## Ti4O5 in I4/m
r2SCAN+D3(BJ) results
density of states within about 0.4 eV of the Fermi level: 0.483 states/eV per atom

## HfTi4Al2C3 in R3m, Mn substituting for Hf, 1 in 4
DFT (PBEsol) results
density of states within about 0.4 eV of the Fermi level: 0.387 states/eV per atom
spin polarisation near the Fermi level: 4.52 %
net spin moment of the cell: 0.955 μB
largest spin moment on one atom: 0.940 μB